DFT results

one-shot HSE06 on r²SCAN+rVV10 orbitals and geometries gives an isolated (0001)-oriented La2O3 film with 4 cation layers, taken from the hexagonal P-3m1 structure (indexed on a 3.9 × 3.9 × 6.1 Å cell, 2×2 cell, with 3 NH3 taken up on each face per 53 Å² cell) (remark: not checked against measurements) a surface energy γ (mean of both faces, relative to the crystal and free NH3 at 0 K) of 0.37 J/m^2, an energy referenced to the hexagonal bulk (P-3m1) and free NH3 at 0 K of 152.9 meV per cation and a reaction energy per NH3 taken up by the bare film (negative if exothermic) of -0.395 eV.
r²SCAN+rVV10 predicts that a free-standing (001) film of 3 cation layers cut from polar orthorhombic (Pca21) Hf0.5Zr0.5O2 (polar axis c, Hf and Zr in alternate planes, 1×2 cell, with 1 × (O²⁻ added on the positive face and O²⁻ taken off on the negative face) per 53 Å² cell) (remark: not checked against measurements; it may have no barrier to the lower form; only metastable) has a surface energy γ (mean of both faces) of 2.25 J/m^2, a total energy relative to the bulk m-phase (P21/c) of 1276.0 meV per cation, an energy relative to the most stable structure found for this film of 269 meV per cation and an E_vac at the face with positive polarisation charge referenced to E_vac at the face with negative polarisation charge of 0.75 eV.
r²SCAN+rVV10 gives a free-standing (001) slab of tetragonal (P42/nmc) HfO2 with 6 cation layers (indexed on a 3.6 × 3.6 × 5.2 Å cell, at -1.5% biaxial strain, bare) (remark: not checked against measurements; it may have no barrier to the lower form; only metastable) a surface energy γ (mean of both faces, relative to the equally strained crystal) of 1.74 J/m^2, an energy relative to the unstrained bulk monoclinic (P21/c) phase of 605.5 meV per cation, an energy relative to the most stable structure found for this film of 26 meV per cation and an abs. face-to-face vacuum-level offset of 0.00 eV.